Calculated properties

m-HfO$_{2}$, Cu–Zr defect pair ($\mathrm{Cu_{i}}$–$\mathrm{Zr_{Hf}}$), charge 0, spin 1/2, about C1 symmetry, nucleus: Hf with 7 O at 2.04 to 2.28 Å, 3.45 Å from the atom with the most spin by HSE (remark: hardly checked against measurements for such a metal; this charge is never the stable one; the isotropic part lacks core polarization) -> principal ¹⁷⁷Hf hyperfine value (smallest in size) 36.9 MHz, principal ¹⁷⁷Hf hyperfine value (middle in size) 37.7 MHz, principal ¹⁷⁷Hf hyperfine value (largest in size) 40.6 MHz
the transition state for diffusion of N into the Si-terminated tetragonal WSi2(112) surface, the most weakly bound atom of an adsorbed layer of 4.8 N atoms/nm² (4 per cell), with the others left on the surface, between its most stable site up to 2.15 Å deep and that 2.15 to 4.3 Å deep by rev-vdW-DF2 -> vibrational frequency of N in the fixed host (lower of two modes across the path) 569 cm⁻¹, vibrational frequency of N in the fixed host (higher of two modes across the path) 646 cm⁻¹
ZnTe [F-43m], N on Te's site next to a vacancy of Te, charge +1, Cs symmetry, local vibrational mode: the 2nd highest of 6 found about its light atoms by r²SCAN (remark: the structure may be metastable in r2SCAN; further local modes may be missing) -> isotope shift of the harmonic wavenumber (¹⁵N in place of ¹⁴N at the defect's N) -16.1 cm-1
CH$_{2}$CHC/Pt(111) by rev-vdW-DF2 -> net Bader charge on the adsorbate -0.13 e, work function change on adsorption (one adsorbate per 1.29 nm²) -0.51 eV, highest harmonic wavenumber of the adsorbate 3039 cm-1
Ti$_{2}$N [P4$_{2}$/mnm], Y in solid solution, rich limits from the elemental reference phases or the onset of spontaneous vacancy formation, neglecting secondary compound phases by optB86b-vdW on r2SCAN geometries (remark: the same calculation in r2SCAN missed its lab check) -> equilibrium activation energy of diffusion by Ti vacancies, from its most stable site (Ti-rich) 5.91 eV, equilibrium activation energy of diffusion by Ti vacancies, from its most stable site (N-rich) 3.74 eV
m-ZrO$_{2}$, Ru incorporated on the Zr sublattice ($\mathrm{Ru_{Zr}}$), charge +2, spin 1, about C1 symmetry, nucleus: Zr with 7 O at 2.04 to 2.27 Å, 3.45 Å from the atom with the most spin by PBEsol on HSE06 geometries (remark: the ground state is unsure) -> net spin on the atom (in its Voronoi cell) 0.004 electrons
P replacing Si near the interface of Si$_{2}$N$_{2}$O on Si(001), 3.5 angstroms inside the silicon from interface 1 by TASK (remark: one site in one model; shallow levels aren't counted; includes a wider rearrangement of the stack) -> stable charge across the gap of Si 1 e
α-Al$_{2}$O$_{3}$, Y–Si defect pair ($\mathrm{Y_{Al}}$–$\mathrm{Si_{Al}}$), charge 0, spin 1/2, about C3 symmetry, nucleus: O with 1 Si at 1.71 Å and 3 Al at 1.90 to 2.11 Å, 1.71 Å from the atom with the most spin, mean of 3 alike by HSE (remark: this charge is never the stable one) -> isotropic ¹⁷O hyperfine coupling a -41.7 MHz, axial ¹⁷O hyperfine coupling b (A∥ = a + 2b) -5.15 MHz, net spin on the atom (in its Voronoi cell) 0.030 electrons, net s spin on the atom (in its PAW sphere) 0.004 electrons, net p spin on the atom (in its PAW sphere) 0.020 electrons
low-cristobalite SiO$_{2}$ (101) facet terminated by single silanols at 4.9/nm², C atom (in C6H16O4V; bonded to H, O and 2 C; one of 2 alike) of the adsorbed product of the step O-VO(OiPr)2* + H2O → O-V(OH)2(OiPr)2* (earlier: VO(OiPr)3 binds at O-H and loses OiPr as iPrOH), surface coverage 0.61 nm⁻² by PBEsol ΔSCF on r2SCAN+rVV10 geometries (remark: its lab check passed, but had no case like this; the product may have lower forms) -> core-level C 1s binding energy (from the vacuum level of the adsorbate-free surface, calibrated to one measured line) 292.01 eV
Si–N scission by 2 HF(aq) in the Si(CH$_{2}$SiH$_{3}$)(OH)$_{2}$-NHSiH$_{3}$ cluster representing SiCN, 1 M pre-complexed etchant, +3 explicit H2O, associative route by LC-ωPBE-D3(BJ)/SMD//B3LYP-D4 (remark: this method missed its lab check) -> Gibbs energy of the reactant complex relative to the separated reactants (25 °C) 19.3 kJ/mol, Gibbs energy of the first transition state relative to the separated reactants (Si-F forms, 25 °C) 42.9 kJ/mol, Gibbs energy of the intermediate relative to the separated reactants (adduct, 25 °C) 3.9 kJ/mol, Gibbs energy of the second transition state relative to the separated reactants (Si-N breaks, 25 °C) 7.8 kJ/mol, Gibbs energy of the product complex relative to the separated reactants (25 °C) -41.2 kJ/mol
overall reaction WCl$_{6}$(g) + (3/2) N$_{2}$H$_{4}$(g) = W(s) + (3/2) N$_{2}$(g) + 6 HCl(g) by r2SCAN+rVV10//rev-vdW-DF2 (remark: this method missed its lab check, putting depositions too far uphill) -> electronic reaction energy 1.06 eV, reaction free energy with each gas at 1 bar (200 °C) -3.02 eV, reaction free energy with each gas at 1 bar (300 °C) -3.72 eV, reaction free energy with each gas at 1 bar (400 °C) -4.42 eV
threefold-coordinated Si atom (Si_2O≡Si•) near the interface of Al-doped HfO$_{2}$/SiO$_{2}$ on Si(001), 0.4 Å into the Si from interface 4, the lower (001) face of Si against SiO2, total charge 0, reaction: Si• + H2 → Si-H + H by RPBE (remark: one path at one site in one model; the released atom ends up bonded, not free; an end point may not be fully relaxed; the path dips below its start; the reactants have a lower arrangement; the same calculation in HSE06 missed its lab check) -> energy of the initial state relative to the neutral dangling bond alone and H2 in the gas 0.47 eV
T-phase (P42/nmc) Hf$_{0.5}$Zr$_{0.5}$O$_{2}$ (100) film with 8 layers of metal ions and vacuum on both sides, 1 H$_{2}$O adsorbed on each side of the slab per 37 Å² cell, Hf and Zr on alternating planes, indexed to a 3.6 × 3.6 × 5.2 Å bulk cell by r2SCAN+rVV10 (remark: this method missed its lab check; the bare film is only metastable; it may have no barrier to the lower form; only metastable) -> energy change from the bare film (per H2O taken up, negative if favorable) -2.311 eV
gas-phase dissociative electron attachment e⁻ + PdCpH → PdH⁻ + Cp by r2SCAN-D4//ωB97X-D3(BJ) (remark: not checked against measurements) -> thermochemical threshold energy at 0 K 0.83 eV
reaction 1/2 [Cu(Me-amd)]2(g) → Cu(s) + 1/2 HMe-amd(g) + 1/2 CH3CHNCH3(g) + 1/2 HCN(g), HMe-amd: N,N'-dimethylacetamidine, Me-amd: N,N'-dimethylacetamidinate by RPBE//rev-vdW-DF2 (remark: this method missed its lab check, putting depositions too far uphill) -> electronic reaction energy 0.15 eV, reaction free energy with each gas at 1 bar (200 °C) -0.77 eV, reaction free energy with each gas at 1 bar (300 °C) -0.94 eV, reaction free energy with each gas at 1 bar (400 °C) -1.11 eV
Y–O bond cleavage by F⁻ in the yttrium silicate cluster model Y(OH)$_{2}$(H$_{2}$O)-OSi(OH)$_{3}$ in aqueous solution, explicit solvation by 3 extra H2O, etchant conc. 1 M, alternate mechanism to the lowest found, via initial addition of the new ligand to the metal by ωB97M-V/SMD//B3LYP-D4 (remark: this method missed its lab check; the vibrations don't confirm a saddle; the metal has fewer neighbors than in many solids, so may react far more easily than its film; the metal may hold too few waters; ωB97M-V's barriers on metals are below measured ones; forms with a further bridge, which can be much lower, were left out) -> Gibbs energy barrier at 25 °C (largest rise from the reactants or any minimum reached first) 37.2 kJ/mol
α-AlF3(01-12) at its fivefold site, ligand transfer F* + SiHCl(CH3)2 → H* + SiFCl(CH3)2, which hands H to a top Al atom (originally bonded to 5 F), 1.92 nm² cell by transition-state theory on r2SCAN+rVV10 (remark: this method missed its lab check on barriers; a lower path may exist) -> log10 of the rate of crossing the barrier in s⁻¹ (from the gas at 1 Torr, per free site, 150 °C) -13.1, log10 of the rate of crossing the barrier in s⁻¹ (from the gas at 1 Torr, per free site, 250 °C) -10.7, log10 of the rate of crossing the barrier in s⁻¹ (from the gas at 1 Torr, per free site, 350 °C) -9.0, log10 of the rate constant of crossing the barrier in s⁻¹ (from the adsorbed state, 150 °C) -12.6, log10 of the rate constant of crossing the barrier in s⁻¹ (from the adsorbed state, 250 °C) -7.9, log10 of the rate constant of crossing the barrier in s⁻¹ (from the adsorbed state, 350 °C) -4.7
amorphous In-Ga oxide (In:Ga = 3:1), O atom (neighbours Ga at 1.96 Å (which has 4 O), In at 2.07 Å (5 O), In at 2.08 Å (5 O); 3.62 Å from the defect) at interstitial H (charge -1; as H on metal; nearest metals Ga at 1.7 Å, In at 2.3 Å, Ga at 2.9 Å, Ga at 3.2 Å and In at 3.3 Å) by LAK on r2SCAN geometries (remark: such values missed their lab check; a learned potential made the glass; usually not the lowest form at this charge; the sign means little, as η is near 1) -> quadrupole coupling C_Q of ¹⁷O -3.08 MHz, field-gradient asymmetry η 0.90
cleavage of the Si–C bond in SiF$_{3}$-CH$_{3}$, a molecular model of low-k organosilicate glass, by the F⁻ ion in water, without additional explicit water molecules, etchant 1 mol L⁻¹, associative route by ωB97M-V/SMD//B3LYP-D4 (remark: this method missed its lab check; rough, as its top isn't a saddle; B3LYP-D4 and ωB97M-V disagree, so the saddle may be misplaced; with so few waters the barrier may be far off) -> log10 of the Eyring rate per bond in s⁻¹ (25 °C, 1 mol/L of etchant) -29.8, log10 of the second-order Eyring rate constant per bond in L mol⁻¹ s⁻¹ (25 °C, dilute limit) -15.1
Si(100)-2×1 slab with the dangling bond of every dimer atom saturated by one H, reaction Si-H* + Ta(NtBu)(NEt2)3 → Si-Ta(NtBu)(NEt2)2* + HNEt2 (ligand exchange on a hydrogen-ended surface), 1.18 nm² supercell by r2SCAN+rVV10 (remark: its k-points omit Γ, so the gap may be too wide) -> highest occupied level of the slab (before the step, relative to vacuum) -5.25 eV, lowest unoccupied level of the slab (before the step, relative to vacuum) -3.56 eV, highest occupied level of the slab (after the step, with any gaseous product gone, relative to vacuum) -4.40 eV, lowest unoccupied level of the slab (after the step, with any gaseous product gone, relative to vacuum) -2.72 eV
IrAl [Pm$\bar{3}$m], Si diffusion by exchange with a vacancy, substituting for Ir, as a complex with a vacant Ir site by optB86b-vdW on r2SCAN geometries (remark: not checked against measurements) -> solute-vacancy binding energy (positive if they attract) 0.07 eV
formation of BBr$_{2}$SiBrF$_{2}$ from BBr$_{3}$ and SiF$_{2}$ via gas-phase insertion by ωB97X-D3(BJ) -> activation entropy at 298 K and 1 bar (from separated reactants, singlet path) -149.6 J/(mol K), zero-point contribution to the activation enthalpy (from separated reactants, singlet path) 1.3 kJ/mol
amorphous ternary oxide containing indium and gallium in a mole ratio of 1 to 2, Ga atom (bonded to 5 O; 3.94 Å from the defect) at an O vacancy holding one H (charge +1; as H on metal; the missing O was bonded to 2 In and 1 Ga; nearest metals Ga at 1.9 Å, In at 2.7 Å, Ga at 3.0 Å, Ga at 3.2 Å and In at 3.2 Å) by HSE06 on r2SCAN geometries (remark: such values missed their lab check; a learned potential made the glass) -> quadrupole coupling C_Q of ⁷¹Ga 17.5 MHz
a 2-atom Re cluster on bare tetragonal W2N(001), of the β-Mo2N type, lowest form found, including any reaction with the surface by GGA-PBEsol (remark: the same calculation in r2SCAN+rVV10 missed its lab check; it reacts with the surface, and a lower structure may well be missing; the surface is metastable, as it has a lower form) -> binding energy per atom against isolated adatoms (positive if bound) 0.12 eV, energy per atom relative to the bulk metal 0.86 eV, binding energy per atom against free atoms (positive if bound) 7.93 eV
amorphous ternary oxide containing indium and gallium in a mole ratio of 2 to 1, Ga atom (bonded to 6 O; 3.42 Å from the defect) at an O vacancy (charge 0; the missing O was bonded to 2 In and 2 Ga; nearest metals Ga at 1.6 Å, Ga at 1.7 Å, In at 2.6 Å, In at 2.8 Å and Ga at 3.4 Å) by r²SCAN (remark: such values missed their lab check; a learned potential made the glass; includes a lasting rearrangement of the glass) -> quadrupole coupling C_Q of ⁷¹Ga 6.9 MHz, field-gradient asymmetry η 0.85
In substituting for Cu at the (211) twin boundary in θ-CuAl$_{2}$, 1 solute atom per 0.74 nm² by r²SCAN (remark: not checked against measurements; a lower, rearranged form isn't counted) -> segregation energy from a substitutional site in bulk CuAl2 (negative if bound) (most stable site) -0.41 eV
reaction MoH2Cp2* → MoH2(cyclo[CCHCHCHCH])(Cp)* + H* on Si-terminated tetragonal MoSi2(112) precovered with 7.3 H per nm², surface cell area 1.65 nm² by optB88-vdW//rev-vdW-DF2 (remark: the same calculation in rev-vdW-DF2 missed its lab check on clean surfaces' barriers; the surface itself rearranges) -> activation barrier from the adsorbed reactant 1.27 eV
adsorbate-free zinc-blende ZnS(110) surface, etch step *Zn + *SH + HCl(g) → *Zn-Cl + H2S(g) (HCl turning SH into H2S; once the site has reacted with 1 HCl), 1.22 nm² surface cell by HSE06-D3(BJ)//r2SCAN+rVV10 (remark: not checked against measurements; a better way to the gas may need less; the product is barely a minimum) -> desorption energy of the gaseous product 0.25 eV
bare (11$\bar{2}$0) face of 4H-SiC, surface Si atom (bonded to 3 C, and to O of the adsorbate; level with the adsorbate-free surface's top heavy atom) beside intact adsorbed acetic acid, surface coverage 0.93 nm⁻² by PBEsol ΔSCF on r2SCAN+rVV10 geometries (remark: at best metastable, as a reacted form is lower) -> core-level Si 2p3/2 binding energy (from the vacuum level of the adsorbate-free surface, calibrated to one measured line) 105.54 eV, core-level Si 2p3/2 binding-energy shift (relative to the substrate's own line) -0.02 eV
bulk crystalline LiF [Fm-3m], etch reaction LiF(s) + 2 THF(g) → LiF(THF)2(g) by RPBE//r2SCAN+rVV10 (remark: only r2SCAN+rVV10 has a lab check's verdict) -> overall reaction energy per atom removed 1.23 eV
amorphous indium gallium zinc oxide with an atomic ratio of In:Ga:Zn = 2:3:1, Ga atom (bonded to 5 O; 3.34 Å from the defect) at interstitial H (charge -1; as a hydroxyl; nearest metals Zn at 2.2 Å, In at 2.4 Å, In at 2.6 Å, In at 2.8 Å and Ga at 3.3 Å) by HSE06 on r2SCAN geometries (remark: such values missed their lab check; a learned potential made the glass; metals trap two of the electrons, and in HSE06 such forms are almost never as stable as charge +1) -> quadrupole coupling C_Q of ⁷¹Ga -17.4 MHz
amorphous ternary oxide containing indium and zinc in a mole ratio of 5 to 1, O atom (neighbours In at 2.12 Å (which has 5 O), In at 2.12 Å (6 O), In at 2.18 Å (6 O), Zn at 2.32 Å (5 O)), melt-quench model no. 7, without defects, 1 eV smearing, energy calibration from the experimental ZnO peak position by LAK with a full core hole on r2SCAN geometries (remark: not checked against measurements; a learned potential made the glass) -> peak cross-section of the O K-edge absorption (1st of 4 peaks) 1.00 Mb, peak cross-section of the O K-edge absorption (2nd of 4 peaks) 0.59 Mb, peak cross-section of the O K-edge absorption (3rd of 4 peaks) 0.54 Mb, peak cross-section of the O K-edge absorption (4th of 4 peaks) 0.38 Mb